compound; case; theory; remark; result
unsaturated three-coordinated C with three C back-bonds close to the interface of SiO2 on diamond(111); 0.7 Å into the diamond from interface 2, total charge 0, reaction: C• + H2 → C-H + H; HISS; "one path at one site in one model; not checked against measurements"; "initial-state energy, E_IS, with the lone neutral dangling bond and H2 in the gas phase as the energy zero 0.15 eV; apparent activation energy relative to the separated neutral dangling bond and gas-phase H2 0.70 eV; formation energy of the final state from the neutral dangling bond and gas-phase H2 0.07 eV; reaction energy for infinitely separated reactants and products -0.03 eV"
a C dangling bond (backed by three Si) near the interface of SiO2 on the polar faces of 4H-SiC (model 4); 0.7 Å into the 4H-SiC from interface 2, the C face, (000-1), of 4H-SiC against SiO2, total charge 0, reaction: C• + H2 → C-H + H; r2SCAN+rVV10; "one path at one site in one model; the same calculation in HSE06 missed its lab check"; "initial-state energy, E_IS, with the lone neutral dangling bond and H2 in the gas phase as the energy zero -0.10 eV; apparent activation energy relative to the separated neutral dangling bond and gas-phase H2 0.30 eV; formation energy of the final state from the neutral dangling bond and gas-phase H2 0.04 eV; reaction energy for infinitely separated reactants and products 0.21 eV"
HfO2 over a SiO2 interfacial layer on Si(110); Si dangling bond (backed by three Si, a centre of the Pb family) near the interface, 0.8 Å into the Si from interface 4, the lower (110) face of Si against SiO2, total charge 0, reaction: Si• + H2 → Si-H + H; RPBE; "one path at one site in one model; the released atom ends up bonded, not free; the same calculation in HSE06 missed its lab check"; "initial-state energy, E_IS, with the lone neutral dangling bond and H2 in the gas phase as the energy zero 0.53 eV; apparent activation energy relative to the separated neutral dangling bond and gas-phase H2 1.01 eV; formation energy of the final state from the neutral dangling bond and gas-phase H2 0.53 eV"